compound, system, theory, remark, segregation energy from its most stable site in bulk Cu (negative if bound) (most stable site) [eV]
N at the Σ7 (111) twist grain boundary in fcc Cu, 0.86 solute atoms per nm², r²SCAN, this method missed its lab check, -0.66